First-principles data

r²SCAN gives orthorhombic Mn₅Ga [Cmmm, #65] a net magnetic moment of 0.0 μB per atom.
r²SCAN gives orthorhombic Sr₂Ga₃ [Cmcm, #63] a net magnetic moment of 0.0 μB per atom.
r2SCAN+rVV10 gives cubic ordered In₀.₈₇₅Al₀.₁₂₅Bi [F4̄3m, #216] a net magnetic moment of 0.0 μB per atom.
r2SCAN+U gives hexagonal Zn₂Co₃O₈ [P6₃mc, #186] a net magnetic moment of 0.0 μB per atom.
r²SCAN predicts that trigonal BaSi₄O₉ [P321, #150] has a net magnetic moment of 0.0 μB per atom.
r²SCAN predicts that YFe2GaC [Cmcm] has a net magnetic moment of 0.0 μB per atom.
r2SCAN+rVV10 predicts that rhombohedral ordered SnTe₀.₈₇₅Se₀.₁₂₅ [R3m, #160] has a net magnetic moment of 0.0 μB per atom.
r2SCAN+rVV10 gives rhombohedral Sc₄SeS₂ [R3̄m, #166] a net magnetic moment of 0.0 μB per atom.
r2SCANh gives triclinic Pb₁₅Tm₈CdSb₈O₄₈ [P1, #1] (remark: 4f moments left out) a net magnetic moment of 0.0 μB per atom.
r²SCAN predicts that trigonal MgAs₂O₆ [P3̄1m, #162] has a net magnetic moment of 0.0 μB per atom.
r²SCAN gives monoclinic Ho₄Pd₁₀In₂₁ [C2/m, #12] (remark: 4f moments left out) a net magnetic moment of 0.0 μB per atom.
r2SCAN+U predicts that rhombohedral NaMgFe(SO₄)₃ [R3c, #161] has a net magnetic moment of 0.0 μB per atom.